Formula	Symmetry	Method	Average volume per atom [Å³ per atom]
CsRbWSe4	P21/m, monoclinic	r2SCAN+rVV10	35
Ba2SiTe4	Pnma, orthorhombic	r2SCAN+rVV10	37
Hf2PdAl2	P4/mbm, tetragonal	DFT-r2SCAN	18
K2CrCl6	Fm-3m	r2SCAN+U+rVV10	24
C9H16O5S	P21, monoclinic	r2SCAN+rVV10	8
Cs2VI6	R-3m, rhombohedral	r2SCAN+U+rVV10	41
Zr4Co3Ir	Pmmm, orthorhombic	DFT-r2SCAN	17
Ca9In3N2	P-3m1, trigonal	DFT-r2SCAN	27
Ag4In3Sn2	C2/m, monoclinic	DFT-r2SCAN	23
BaYPd2P2	P-3m1, trigonal	DFT-r2SCAN	21
HgSiSe3	P-1, triclinic	r2SCAN+rVV10	27
V3P2	Pnma, orthorhombic	DFT-r2SCAN	13